DFT results

* Si(100)-(2×1) with H-Si-Si-H surface dimers (one H per dimer atom), reaction Si-H* + B2H6 → Si-B2H5* + H2, lateral cell area: 1.18 nm²: HSE06-D3(BJ)//r2SCAN+rVV10 (remark: not checked against measurements; other bonds change too) reaction energy (from the separated reactants to the separated products) -0.09 eV
* the reaction CH2C(O)CHC(CH)O* → CH2C(O)CHC(C)O* + H* on Rh(211): rev-vdW-DF2 (remark: not checked against measurements) reaction energy (each species adsorbed separately) -0.25 eV
* bare Ru(0001), reaction BuSH → SBu* + H* (by S-H scission; BuSH = butanethiol), 1.01 nm² cell: rev-vdW-DF2//r2SCAN+rVV10 (remark: not checked against measurements) reaction energy (from the separated reactants to the adsorbed products) -3.14 eV
* scission of SiFI* into SiI* and F* on the (011) face of PtSi terminated by Si (axes b < a < c): optB88-vdW//rev-vdW-DF2 (remark: not checked against measurements) reaction energy (each species adsorbed separately) -0.43 eV